When the (110) surface of VMo (Pm-3m) (6.4 Å film) is calculated with HISS+SOC, the computed bandgap is 0.00 eV.
We ran r²SCAN on O$_{8}$PbSn$_{5}$ (No. 10) and found that its volumetric mass density is 6.557 g/cm³, its average nearest-neighbour interatomic distance is 2.144 Å, its cell parameter a is 7.438 Å, its b is 3.311 Å, its unit cell dimension c is 9.551 Å and its β (conventional cell) is 90.57 degrees.